Relaxed structures from a DFT study of H at the Σ3 (111)[1-10] symmetric tilt grain boundary in bcc Ta

They can include metastable forms and reference structures, such as a clean host or a free molecule. Learned potentials proposed many of the starting structures, and made any amorphous part.

A periodic cell (HTa117), relaxed in r2SCAN with the first 15 atoms held:
118
Lattice="9.3474 0 0 4.6737 8.0951 0 0 0 28.5503" pbc="T T T"
Ta 2.171 1.253 0
Ta 7.177 1.253 0
Ta 4.674 2.698 0
Ta 9.347 3.693 0
Ta 4.674 5.588 0
Ta 7.872 6.249 0
Ta 10.823 6.249 0
Ta 0 0 1.422
Ta 4.674 0.102 1.476
Ta 2.425 3.997 1.476
Ta 6.923 3.997 1.476
Ta 0 0 27.129
Ta 4.674 0.102 27.075
Ta 2.425 3.997 27.075
Ta 6.923 3.997 27.075
Ta 9.345 2.57 2.469
Ta 6.898 6.806 2.469
Ta 11.794 6.808 2.47
Ta 4.673 2.695 2.605
Ta 9.347 5.396 2.678
Ta 2.364 1.364 3.346
Ta 6.979 1.365 3.349
Ta 4.671 5.359 3.346
Ta 7.048 4.068 4.311
Ta 11.64 4.066 4.31
Ta 9.343 8.046 4.311
Ta 14.019 8.093 4.306
Ta 4.669 2.695 5.337
Ta 9.342 2.666 5.28
Ta 6.979 6.757 5.28
Ta 11.707 6.758 5.28
Ta 9.345 5.395 6.126
Ta 2.333 1.347 6.224
Ta 7.002 1.349 6.227
Ta 4.669 5.389 6.227
Ta 11.657 4.061 7.145
Ta 9.344 8.066 7.146
Ta 7.024 4.056 7.15
Ta 14.013 8.092 7.202
Ta 4.663 2.693 8.172
Ta 9.348 2.72 8.151
Ta 7.028 6.737 8.151
Ta 11.656 6.731 8.16
Ta 2.296 1.327 9.064
Ta 7.037 1.332 9.058
Ta 4.671 5.431 9.058
Ta 9.353 5.4 9.079
Ta 4.671 0.108 9.963
Ta 2.43 3.993 9.963
Ta 6.913 3.993 9.971
Ta 0.002 0.003 10.09
H 8.37 4.834 10.923
Ta 9.353 2.919 11.122
Ta 7.201 6.643 11.121
Ta 11.45 6.613 11.133
Ta 4.687 2.708 11.61
Ta 2.218 1.283 11.805
Ta 7.154 1.264 11.802
Ta 4.668 5.568 11.804
Ta 7.094 4.098 12.778
Ta 11.614 4.094 12.754
Ta 9.351 8.014 12.755
Ta 0.011 0.009 12.86
Ta 9.37 5.411 13.732
Ta 3.21 1.856 14.258
Ta 6.162 1.854 14.255
Ta 9.358 2.581 14.304
Ta 4.685 4.414 14.255
Ta 6.913 6.816 14.303
Ta 11.799 6.814 14.305
Ta 0.01 0.006 15.661
Ta 7.127 4.116 15.686
Ta 11.589 4.115 15.681
Ta 9.357 7.983 15.68
Ta 9.36 5.407 16.596
Ta 2.23 1.291 16.71
Ta 7.137 1.289 16.712
Ta 4.683 5.537 16.713
Ta 4.684 2.706 16.92
Ta 9.356 2.784 17.528
Ta 7.087 6.714 17.529
Ta 11.626 6.714 17.531
Ta 0.008 0.007 18.509
Ta 4.682 0.048 18.52
Ta 2.382 4.032 18.52
Ta 6.984 4.033 18.521
Ta 2.323 1.342 19.485
Ta 7.039 1.343 19.486
Ta 4.681 5.425 19.485
Ta 9.356 5.403 19.493
Ta 4.679 2.702 20.331
Ta 9.354 2.719 20.418
Ta 7.03 6.744 20.418
Ta 11.677 6.743 20.419
Ta 0.005 0.004 21.374
Ta 7.023 4.055 21.38
Ta 11.683 4.055 21.381
Ta 9.353 8.091 21.381
Ta 2.345 1.353 22.329
Ta 7.012 1.354 22.329
Ta 4.678 5.394 22.329
Ta 9.352 5.399 22.433
Ta 4.678 2.7 23.201
Ta 9.351 2.678 23.277
Ta 6.994 6.759 23.276
Ta 11.709 6.76 23.277
Ta 7.051 4.071 24.235
Ta 11.649 4.072 24.236
Ta 9.35 8.053 24.235
Ta 0.003 0.001 24.25
Ta 2.371 1.369 25.211
Ta 6.98 1.368 25.21
Ta 4.676 5.359 25.211
Ta 4.676 2.697 25.946
Ta 9.348 5.397 25.87
Ta 9.348 2.571 26.083
Ta 6.9 6.809 26.082
Ta 11.796 6.809 26.082

A periodic cell (HTa118), relaxed in r2SCAN with the first 15 atoms held:
119
Lattice="9.3474 0 0 4.6737 8.0951 0 0 0 28.5503" pbc="T T T"
Ta 2.171 1.253 0
Ta 7.177 1.253 0
Ta 4.674 2.698 0
Ta 9.347 3.693 0
Ta 4.674 5.588 0
Ta 7.872 6.249 0
Ta 10.823 6.249 0
Ta 0 0 1.422
Ta 4.674 0.102 1.476
Ta 2.425 3.997 1.476
Ta 6.923 3.997 1.476
Ta 0 0 27.129
Ta 4.674 0.102 27.075
Ta 2.425 3.997 27.075
Ta 6.923 3.997 27.075
Ta 9.348 2.572 2.454
Ta 6.901 6.807 2.455
Ta 11.794 6.807 2.454
Ta 4.674 2.696 2.593
Ta 9.348 5.396 2.679
Ta 2.369 1.367 3.314
Ta 6.98 1.366 3.313
Ta 4.674 5.359 3.313
Ta 7.047 4.067 4.299
Ta 11.651 4.066 4.298
Ta 4.674 8.093 4.273
Ta 9.347 8.055 4.299
Ta 9.349 2.671 5.241
Ta 6.988 6.758 5.241
Ta 11.706 6.756 5.241
Ta 4.674 2.697 5.335
Ta 9.347 5.395 6.063
Ta 2.339 1.348 6.19
Ta 7.009 1.348 6.186
Ta 4.674 5.391 6.185
Ta 2.336 4.045 7.135
Ta 7.012 4.046 7.134
Ta 4.672 8.092 7.135
Ta 9.347 8.092 7.134
Ta 9.348 2.699 8.087
Ta 7.012 6.744 8.086
Ta 11.68 6.742 8.085
Ta 4.674 2.696 8.203
Ta 9.347 5.394 8.938
Ta 2.316 1.335 9.034
Ta 7.029 1.334 9.027
Ta 4.672 5.416 9.028
Ta 4.67 0.035 9.974
Ta 2.368 4.023 9.974
Ta 6.977 4.026 9.97
Ta 14.016 8.09 9.993
Ta 9.349 2.731 10.959
Ta 7.041 6.728 10.958
Ta 11.653 6.726 10.956
Ta 4.675 2.695 11.578
Ta 9.348 5.397 11.684
Ta 2.238 1.29 11.821
Ta 7.115 1.287 11.807
Ta 4.672 5.514 11.809
Ta 7.107 4.098 12.797
Ta 11.602 4.092 12.796
Ta 9.349 7.996 12.797
Ta 14 8.08 12.844
H 1.287 0.738 14.272
Ta 6.175 1.847 14.276
Ta 3.277 1.887 14.276
Ta 9.324 2.511 14.275
Ta 4.692 4.416 14.275
Ta 9.356 5.394 14.275
Ta 6.843 6.811 14.275
Ta 11.843 6.831 14.274
Ta 14.001 8.081 15.706
Ta 7.107 4.099 15.753
Ta 11.602 4.092 15.754
Ta 9.349 7.996 15.753
Ta 2.238 1.29 16.73
Ta 7.115 1.286 16.744
Ta 4.673 5.514 16.742
Ta 9.348 5.396 16.867
Ta 4.674 2.696 16.973
Ta 9.349 2.731 17.592
Ta 7.041 6.728 17.593
Ta 11.653 6.725 17.594
Ta 4.671 0.035 18.577
Ta 2.369 4.022 18.577
Ta 6.979 4.026 18.581
Ta 14.016 8.09 18.557
Ta 2.316 1.335 19.516
Ta 7.029 1.335 19.524
Ta 4.672 5.416 19.523
Ta 9.347 5.394 19.613
Ta 4.673 2.696 20.349
Ta 9.348 2.699 20.464
Ta 7.011 6.744 20.465
Ta 11.68 6.742 20.466
Ta 2.335 4.045 21.416
Ta 7.012 4.046 21.416
Ta 4.672 8.092 21.415
Ta 9.347 8.092 21.416
Ta 2.339 1.348 22.361
Ta 7.009 1.348 22.365
Ta 4.674 5.391 22.366
Ta 9.348 5.395 22.487
Ta 4.673 2.696 23.216
Ta 9.348 2.671 23.309
Ta 6.988 6.757 23.309
Ta 11.706 6.756 23.311
Ta 7.045 4.066 24.252
Ta 11.649 4.066 24.253
Ta 4.673 8.093 24.277
Ta 9.347 8.055 24.252
Ta 2.368 1.366 25.236
Ta 6.979 1.366 25.237
Ta 4.674 5.358 25.238
Ta 9.348 5.396 25.872
Ta 4.674 2.695 25.957
Ta 9.347 2.572 26.097
Ta 6.901 6.808 26.095
Ta 11.795 6.807 26.097

A slab (HTa118, net moment 1 μB), relaxed in r2SCAN with the first 15 atoms held:
119
Lattice="9.3474 0 0 4.6737 8.0951 0 0 0 40.89" pbc="T T F"
Ta 4.674 0.081 19.424
Ta 2.422 3.983 19.418
Ta 6.926 3.983 19.418
Ta 4.675 8.084 19.473
Ta 2.164 1.237 20.904
Ta 7.184 1.237 20.904
Ta 4.674 2.682 20.896
Ta 9.348 3.675 20.901
Ta 4.674 5.579 20.894
Ta 7.875 6.229 20.901
Ta 10.821 6.229 20.901
Ta 4.675 8.074 22.334
Ta 4.674 0.076 22.375
Ta 2.42 3.981 22.373
Ta 6.929 3.981 22.373
Ta 4.675 5.307 6.483
Ta 9.347 5.307 6.49
Ta 7.009 6.761 7.215
Ta 11.687 6.76 7.216
Ta 4.674 2.616 7.27
Ta 9.348 2.62 7.261
Ta 7.01 4.1 8.018
Ta 11.686 4.099 8.018
Ta 9.348 7.944 8.065
Ta 4.674 7.951 8.065
Ta 2.339 1.347 8.827
Ta 7.01 1.347 8.827
Ta 4.674 5.33 9.091
Ta 9.348 5.332 9.099
Ta 4.674 2.65 9.928
Ta 9.348 2.653 9.92
Ta 7.012 6.736 9.986
Ta 11.684 6.736 9.987
Ta 2.334 4 10.901
Ta 7.015 4 10.902
Ta 4.674 8.085 10.88
Ta 9.348 8.076 10.905
Ta 2.331 1.311 11.829
Ta 7.018 1.311 11.829
Ta 4.674 5.392 11.871
Ta 9.348 5.386 11.889
Ta 4.674 2.673 12.768
Ta 9.348 2.685 12.774
Ta 7.021 6.729 12.823
Ta 11.675 6.729 12.823
Ta 4.674 8.081 13.707
Ta 2.33 4.031 13.751
Ta 7.019 4.032 13.751
Ta 9.348 8.07 13.76
Ta 2.327 1.33 14.699
Ta 7.021 1.33 14.699
Ta 4.674 5.386 14.714
Ta 9.348 5.376 14.824
Ta 4.674 2.676 15.59
Ta 9.348 2.659 15.663
Ta 6.998 6.742 15.667
Ta 11.698 6.742 15.667
Ta 7.05 4.051 16.594
Ta 11.646 4.051 16.594
Ta 9.348 8.033 16.608
Ta 4.674 8.079 16.6
Ta 2.366 1.349 17.575
Ta 6.982 1.349 17.575
Ta 4.674 5.347 17.575
Ta 9.348 5.381 18.204
Ta 4.674 2.681 18.31
Ta 9.348 2.558 18.444
Ta 6.9 6.794 18.449
Ta 11.796 6.794 18.449
Ta 9.348 2.546 23.364
Ta 6.898 6.79 23.364
Ta 11.799 6.79 23.365
Ta 4.675 2.675 23.485
Ta 9.348 5.375 23.579
Ta 2.367 1.344 24.229
Ta 6.983 1.344 24.231
Ta 4.675 5.34 24.227
Ta 7.055 4.051 25.188
Ta 11.641 4.052 25.186
Ta 9.349 8.024 25.188
Ta 4.676 8.072 25.206
Ta 4.674 2.676 26.201
Ta 9.348 2.66 26.155
Ta 6.998 6.731 26.156
Ta 11.698 6.733 26.155
Ta 9.347 5.375 27.003
Ta 2.329 1.32 27.103
Ta 7.018 1.323 27.105
Ta 4.676 5.383 27.1
Ta 7.025 4.035 28.033
Ta 11.668 4.036 28.026
Ta 9.347 8.055 28.033
Ta 4.676 8.072 28.123
Ta 4.67 2.678 28.97
Ta 9.349 2.701 29.021
Ta 7.033 6.711 29.027
Ta 11.665 6.71 29.021
Ta 2.325 1.315 29.934
Ta 7.027 1.315 29.933
Ta 4.676 5.386 29.935
Ta 9.355 5.368 29.934
Ta 7.026 4.033 30.872
Ta 11.664 4.031 30.864
Ta 9.345 8.048 30.872
Ta 4.682 8.063 30.919
Ta 4.681 2.667 31.739
Ta 9.353 2.637 31.976
Ta 6.985 6.731 32.015
Ta 11.714 6.726 31.976
Ta 2.416 1.366 32.769
Ta 6.944 1.359 32.761
Ta 4.673 5.277 32.771
Ta 9.38 5.349 32.836
Ta 4.698 8.052 33.485
Ta 4.681 0 33.563
Ta 6.986 3.997 33.564
Ta 11.653 4.035 33.591
Ta 4.664 2.672 34.376
H 10.136 4.901 34.537

A slab (HTa117), relaxed in r2SCAN with the first 15 atoms held:
118
Lattice="9.3474 0 0 4.6737 8.0951 0 0 0 40.89" pbc="T T F"
Ta 4.674 0.081 19.424
Ta 2.422 3.983 19.418
Ta 6.926 3.983 19.418
Ta 4.675 8.084 19.473
Ta 2.164 1.237 20.904
Ta 7.184 1.237 20.904
Ta 4.674 2.682 20.896
Ta 9.348 3.675 20.901
Ta 4.674 5.579 20.894
Ta 7.875 6.229 20.901
Ta 10.821 6.229 20.901
Ta 4.675 8.074 22.334
Ta 4.674 0.076 22.375
Ta 2.42 3.981 22.373
Ta 6.929 3.981 22.373
Ta 4.674 5.306 6.483
Ta 9.348 5.306 6.49
Ta 7.009 6.76 7.215
Ta 11.687 6.76 7.216
Ta 4.674 2.616 7.271
Ta 9.348 2.62 7.261
Ta 7.01 4.099 8.018
Ta 11.686 4.099 8.018
Ta 9.348 7.944 8.065
Ta 4.674 7.951 8.066
Ta 2.339 1.347 8.827
Ta 7.01 1.347 8.827
Ta 4.674 5.33 9.091
Ta 9.348 5.331 9.099
Ta 4.674 2.65 9.928
Ta 9.348 2.653 9.92
Ta 7.012 6.735 9.986
Ta 11.684 6.735 9.987
Ta 2.334 3.999 10.902
Ta 7.015 3.999 10.902
Ta 4.674 8.085 10.88
Ta 9.348 8.076 10.905
Ta 2.331 1.311 11.829
Ta 7.018 1.311 11.829
Ta 4.674 5.392 11.871
Ta 9.348 5.386 11.889
Ta 4.674 2.672 12.767
Ta 9.348 2.684 12.774
Ta 7.021 6.729 12.823
Ta 11.675 6.729 12.823
Ta 4.674 8.081 13.708
Ta 2.33 4.031 13.752
Ta 7.019 4.031 13.751
Ta 9.348 8.07 13.76
Ta 2.327 1.329 14.699
Ta 7.021 1.329 14.699
Ta 4.674 5.386 14.714
Ta 9.348 5.376 14.824
Ta 4.674 2.676 15.589
Ta 9.348 2.66 15.664
Ta 6.998 6.742 15.667
Ta 11.698 6.742 15.667
Ta 7.049 4.05 16.594
Ta 11.647 4.051 16.594
Ta 9.348 8.034 16.608
Ta 4.674 8.079 16.6
Ta 2.366 1.349 17.575
Ta 6.983 1.349 17.575
Ta 4.674 5.347 17.575
Ta 9.348 5.382 18.203
Ta 4.674 2.681 18.31
Ta 9.348 2.558 18.444
Ta 6.9 6.793 18.449
Ta 11.796 6.794 18.449
Ta 9.348 2.549 23.356
Ta 6.899 6.788 23.357
Ta 11.796 6.788 23.358
Ta 4.675 2.676 23.488
Ta 9.347 5.375 23.595
Ta 2.367 1.344 24.22
Ta 6.982 1.344 24.219
Ta 4.675 5.34 24.22
Ta 7.053 4.049 25.19
Ta 11.648 4.048 25.19
Ta 9.348 8.031 25.19
Ta 4.673 8.072 25.206
Ta 9.348 2.655 26.142
Ta 6.992 6.734 26.141
Ta 11.698 6.731 26.144
Ta 4.678 2.678 26.199
Ta 9.346 5.374 26.966
Ta 2.328 1.319 27.101
Ta 7.025 1.316 27.109
Ta 4.671 5.389 27.107
Ta 7.035 4.038 28.033
Ta 11.662 4.035 28.033
Ta 9.347 8.045 28.034
Ta 4.675 8.074 28.128
Ta 4.68 2.676 28.971
Ta 9.353 2.662 29.006
Ta 6.998 6.734 29.004
Ta 11.682 6.722 29.002
Ta 9.335 5.366 29.886
Ta 2.309 1.308 29.956
Ta 7.055 1.303 29.973
Ta 4.672 5.416 29.967
Ta 2.351 4.011 30.829
Ta 6.99 4.012 30.839
Ta 9.346 8.086 30.827
Ta 4.685 8.073 31.153
Ta 4.682 2.674 31.721
Ta 9.355 2.737 31.894
Ta 7.069 6.687 31.889
Ta 11.604 6.677 31.888
Ta 9.329 5.365 32.72
Ta 2.378 1.336 32.767
Ta 6.988 1.344 32.789
Ta 4.651 5.338 32.782
H 13.192 7.336 32.825
Ta 4.68 0.025 33.498
Ta 2.371 3.964 33.5
Ta 6.969 4.005 33.512
Ta 4.705 2.684 34.355

A slab (Ta117), relaxed in r2SCAN with the first 15 atoms held:
117
Lattice="9.3474 0 0 4.6737 8.0951 0 0 0 40.89" pbc="T T F"
Ta 4.674 0.081 19.424
Ta 2.422 3.983 19.418
Ta 6.926 3.983 19.418
Ta 4.674 8.084 19.473
Ta 2.164 1.237 20.904
Ta 7.184 1.237 20.904
Ta 4.674 2.683 20.895
Ta 9.348 3.675 20.901
Ta 4.674 5.579 20.894
Ta 7.875 6.229 20.901
Ta 10.821 6.229 20.901
Ta 4.674 8.074 22.334
Ta 4.674 0.076 22.375
Ta 2.42 3.981 22.373
Ta 6.929 3.981 22.373
Ta 4.674 5.307 6.483
Ta 9.348 5.307 6.49
Ta 7.009 6.761 7.215
Ta 11.687 6.761 7.215
Ta 4.674 2.616 7.27
Ta 9.348 2.62 7.26
Ta 7.01 4.1 8.018
Ta 11.686 4.1 8.018
Ta 9.348 7.944 8.065
Ta 4.674 7.951 8.065
Ta 2.339 1.347 8.827
Ta 7.01 1.347 8.827
Ta 4.674 5.33 9.091
Ta 9.348 5.332 9.099
Ta 4.674 2.65 9.927
Ta 9.348 2.653 9.919
Ta 7.012 6.736 9.986
Ta 11.684 6.736 9.986
Ta 2.334 4 10.901
Ta 7.015 4 10.901
Ta 4.674 8.085 10.88
Ta 9.348 8.076 10.905
Ta 2.33 1.311 11.829
Ta 7.018 1.311 11.829
Ta 4.674 5.392 11.871
Ta 9.348 5.386 11.889
Ta 4.674 2.672 12.767
Ta 9.348 2.685 12.774
Ta 7.021 6.729 12.823
Ta 11.675 6.729 12.823
Ta 4.674 8.081 13.708
Ta 2.33 4.031 13.751
Ta 7.019 4.031 13.751
Ta 9.348 8.07 13.76
Ta 2.327 1.33 14.699
Ta 7.021 1.33 14.699
Ta 4.674 5.386 14.714
Ta 9.348 5.376 14.824
Ta 4.674 2.676 15.589
Ta 9.348 2.659 15.663
Ta 6.998 6.742 15.667
Ta 11.698 6.742 15.667
Ta 7.049 4.05 16.593
Ta 11.647 4.05 16.593
Ta 9.348 8.034 16.608
Ta 4.674 8.079 16.601
Ta 2.366 1.349 17.575
Ta 6.982 1.349 17.575
Ta 4.674 5.346 17.575
Ta 9.348 5.382 18.203
Ta 4.674 2.681 18.309
Ta 9.348 2.558 18.444
Ta 6.9 6.794 18.449
Ta 11.796 6.794 18.449
Ta 9.348 2.55 23.355
Ta 6.899 6.788 23.356
Ta 11.796 6.788 23.356
Ta 4.674 2.676 23.487
Ta 9.348 5.376 23.604
Ta 2.367 1.344 24.219
Ta 6.982 1.344 24.219
Ta 4.674 5.34 24.22
Ta 7.049 4.048 25.191
Ta 11.647 4.048 25.191
Ta 9.348 8.031 25.192
Ta 4.674 8.073 25.206
Ta 9.348 2.659 26.14
Ta 6.996 6.732 26.139
Ta 11.7 6.733 26.139
Ta 4.674 2.676 26.2
Ta 9.348 5.375 26.97
Ta 2.323 1.318 27.104
Ta 7.025 1.318 27.104
Ta 4.674 5.389 27.102
Ta 7.03 4.036 28.033
Ta 11.665 4.036 28.033
Ta 9.348 8.048 28.036
Ta 4.674 8.072 28.121
Ta 4.674 2.674 28.978
Ta 9.348 2.664 29
Ta 6.999 6.728 29.001
Ta 11.697 6.728 29.001
Ta 9.348 5.372 29.878
Ta 2.299 1.301 29.968
Ta 7.05 1.301 29.968
Ta 4.674 5.414 29.969
Ta 2.356 4.009 30.834
Ta 6.993 4.01 30.834
Ta 9.348 8.087 30.834
Ta 4.674 8.068 31.126
Ta 4.674 2.669 31.723
Ta 9.348 2.728 31.887
Ta 7.06 6.686 31.887
Ta 11.636 6.686 31.887
Ta 9.348 5.367 32.687
Ta 2.362 1.334 32.783
Ta 6.987 1.335 32.783
Ta 4.674 5.335 32.784
Ta 4.675 0.022 33.508
Ta 2.388 3.988 33.509
Ta 6.96 3.99 33.509
Ta 4.674 2.66 34.361

A slab (HTa118, net moment 2.2 μB), relaxed in r2SCAN with the first 15 atoms held:
119
Lattice="9.3474 0 0 4.6737 8.0951 0 0 0 40.89" pbc="T T F"
Ta 4.674 0.081 19.424
Ta 2.422 3.983 19.418
Ta 6.926 3.983 19.418
Ta 4.675 8.084 19.473
Ta 2.164 1.237 20.904
Ta 7.184 1.237 20.904
Ta 4.674 2.682 20.896
Ta 9.348 3.675 20.901
Ta 4.674 5.579 20.894
Ta 7.875 6.229 20.901
Ta 10.821 6.229 20.901
Ta 4.675 8.074 22.334
Ta 4.674 0.076 22.375
Ta 2.42 3.981 22.373
Ta 6.929 3.981 22.373
H 10.025 7.21 6.25
Ta 4.673 5.298 6.476
Ta 9.248 5.339 6.499
Ta 11.726 6.739 7.208
Ta 6.958 6.785 7.227
Ta 4.661 2.641 7.258
Ta 9.34 2.589 7.255
Ta 7.017 4.106 8.008
Ta 11.676 4.097 8.024
Ta 9.365 7.974 8.01
Ta 4.674 7.969 8.096
Ta 2.339 1.361 8.829
Ta 7.023 1.353 8.828
Ta 4.671 5.325 9.097
Ta 9.344 5.35 9.091
Ta 4.682 2.642 9.919
Ta 9.348 2.655 9.924
Ta 7.013 6.743 9.99
Ta 11.69 6.734 9.983
Ta 2.339 3.996 10.898
Ta 7.016 4.001 10.898
Ta 4.675 8.083 10.895
Ta 9.353 8.076 10.905
Ta 2.332 1.311 11.834
Ta 7.019 1.31 11.831
Ta 4.672 5.386 11.881
Ta 9.348 5.384 11.88
Ta 4.675 2.666 12.768
Ta 9.347 2.687 12.776
Ta 7.021 6.728 12.821
Ta 11.672 6.727 12.822
Ta 4.672 8.082 13.71
Ta 2.329 4.031 13.75
Ta 7.017 4.032 13.751
Ta 9.347 8.07 13.759
Ta 2.327 1.332 14.7
Ta 7.019 1.331 14.7
Ta 4.673 5.386 14.713
Ta 9.347 5.377 14.82
Ta 4.674 2.677 15.591
Ta 9.347 2.662 15.661
Ta 6.997 6.744 15.666
Ta 11.697 6.742 15.667
Ta 7.049 4.053 16.594
Ta 11.646 4.052 16.594
Ta 9.347 8.034 16.609
Ta 4.673 8.081 16.599
Ta 2.366 1.35 17.575
Ta 6.982 1.351 17.576
Ta 4.674 5.348 17.574
Ta 9.348 5.382 18.205
Ta 4.674 2.683 18.31
Ta 9.348 2.557 18.445
Ta 6.9 6.794 18.448
Ta 11.796 6.795 18.448
Ta 9.348 2.546 23.363
Ta 6.898 6.79 23.365
Ta 11.799 6.79 23.364
Ta 4.674 2.676 23.484
Ta 9.348 5.375 23.582
Ta 2.366 1.344 24.229
Ta 6.983 1.344 24.229
Ta 4.674 5.34 24.227
Ta 7.055 4.051 25.186
Ta 11.641 4.052 25.186
Ta 9.348 8.024 25.186
Ta 4.674 8.073 25.205
Ta 4.674 2.676 26.198
Ta 9.348 2.663 26.156
Ta 7 6.731 26.157
Ta 11.697 6.731 26.157
Ta 9.348 5.374 27.01
Ta 2.329 1.322 27.103
Ta 7.02 1.322 27.103
Ta 4.674 5.383 27.101
Ta 7.025 4.034 28.025
Ta 11.671 4.034 28.025
Ta 9.348 8.055 28.026
Ta 4.674 8.073 28.125
Ta 4.674 2.675 28.975
Ta 9.348 2.699 29.025
Ta 7.03 6.712 29.026
Ta 11.666 6.713 29.026
Ta 2.324 1.315 29.935
Ta 7.025 1.316 29.935
Ta 4.674 5.387 29.935
Ta 9.348 5.372 29.948
Ta 2.327 4.025 30.855
Ta 7.021 4.026 30.855
Ta 4.674 8.068 30.926
Ta 9.348 8.056 30.855
Ta 4.674 2.671 31.745
Ta 9.348 2.641 31.991
Ta 6.988 6.729 31.991
Ta 11.707 6.729 31.991
Ta 2.415 1.364 32.776
Ta 6.935 1.365 32.776
Ta 4.673 5.28 32.777
Ta 9.348 5.367 32.751
Ta 2.339 4.017 33.547
Ta 7.008 4.02 33.547
Ta 4.674 8.066 33.492
Ta 9.35 8.067 33.547
Ta 4.674 2.668 34.382

A slab (HTa118, net moment 1.7 μB), relaxed in r2SCAN with the first 15 atoms held:
119
Lattice="9.3474 0 0 4.6737 8.0951 0 0 0 40.89" pbc="T T F"
Ta 4.674 0.081 19.424
Ta 2.422 3.983 19.418
Ta 6.926 3.983 19.418
Ta 4.675 8.084 19.473
Ta 2.164 1.237 20.904
Ta 7.184 1.237 20.904
Ta 4.674 2.682 20.896
Ta 9.348 3.675 20.901
Ta 4.674 5.579 20.894
Ta 7.875 6.229 20.901
Ta 10.821 6.229 20.901
Ta 4.675 8.074 22.334
Ta 4.674 0.076 22.375
Ta 2.42 3.981 22.373
Ta 6.929 3.981 22.373
Ta 4.665 5.304 6.453
Ta 9.335 5.315 6.458
Ta 4.649 2.619 7.211
Ta 9.344 2.621 7.236
Ta 7.001 6.758 7.186
Ta 11.671 6.755 7.189
Ta 6.998 4.094 7.987
Ta 11.67 4.099 7.995
Ta 4.667 7.947 8.034
Ta 9.341 7.95 8.031
Ta 2.323 1.337 8.776
Ta 7.015 1.345 8.801
Ta 4.667 5.326 9.066
Ta 9.338 5.334 9.073
Ta 4.71 2.646 9.864
Ta 9.346 2.654 9.899
Ta 7.002 6.735 9.964
Ta 11.673 6.743 9.962
Ta 7.011 4.002 10.876
Ta 11.645 4.047 10.874
Ta 9.348 8.063 10.877
Ta 14.007 8.078 10.864
H 3.492 2.648 11.35
Ta 2.292 1.257 11.839
Ta 7.013 1.312 11.829
Ta 4.676 5.402 11.861
Ta 9.338 5.393 11.864
Ta 4.712 2.679 12.817
Ta 9.347 2.682 12.772
Ta 7.011 6.718 12.811
Ta 11.669 6.73 12.812
Ta 4.671 8.08 13.698
Ta 7.027 4.033 13.751
Ta 11.67 4.043 13.766
Ta 9.347 8.071 13.751
Ta 2.321 1.33 14.696
Ta 7.018 1.333 14.698
Ta 4.673 5.388 14.712
Ta 9.348 5.379 14.816
Ta 4.677 2.678 15.601
Ta 9.348 2.659 15.659
Ta 6.995 6.743 15.664
Ta 11.695 6.744 15.665
Ta 7.055 4.055 16.596
Ta 11.645 4.053 16.596
Ta 9.348 8.032 16.607
Ta 4.672 8.077 16.596
Ta 2.366 1.349 17.571
Ta 6.983 1.348 17.572
Ta 4.674 5.347 17.574
Ta 9.346 5.382 18.207
Ta 4.675 2.681 18.312
Ta 9.349 2.557 18.444
Ta 6.899 6.794 18.448
Ta 11.797 6.795 18.449
Ta 9.348 2.547 23.363
Ta 6.897 6.79 23.365
Ta 11.799 6.79 23.364
Ta 4.675 2.675 23.484
Ta 9.348 5.375 23.581
Ta 2.366 1.344 24.229
Ta 6.983 1.344 24.229
Ta 4.674 5.34 24.227
Ta 7.055 4.051 25.186
Ta 11.641 4.051 25.186
Ta 9.348 8.024 25.186
Ta 4.674 8.073 25.205
Ta 4.674 2.676 26.198
Ta 9.348 2.663 26.156
Ta 6.999 6.731 26.157
Ta 11.697 6.731 26.156
Ta 9.348 5.374 27.01
Ta 2.329 1.322 27.103
Ta 7.02 1.322 27.103
Ta 4.674 5.383 27.101
Ta 7.025 4.034 28.025
Ta 11.671 4.034 28.025
Ta 9.348 8.055 28.026
Ta 4.674 8.073 28.125
Ta 4.674 2.675 28.975
Ta 9.348 2.699 29.025
Ta 7.03 6.712 29.026
Ta 11.666 6.713 29.026
Ta 2.324 1.315 29.935
Ta 7.025 1.316 29.935
Ta 4.674 5.387 29.935
Ta 9.348 5.372 29.948
Ta 2.327 4.025 30.855
Ta 7.021 4.025 30.855
Ta 4.674 8.067 30.926
Ta 9.348 8.056 30.855
Ta 4.674 2.671 31.745
Ta 9.348 2.641 31.99
Ta 6.988 6.729 31.991
Ta 11.708 6.729 31.991
Ta 2.415 1.364 32.776
Ta 6.935 1.365 32.775
Ta 4.673 5.28 32.776
Ta 9.348 5.367 32.751
Ta 2.339 4.017 33.547
Ta 7.008 4.02 33.547
Ta 4.674 8.066 33.492
Ta 9.35 8.067 33.547
Ta 4.674 2.668 34.382
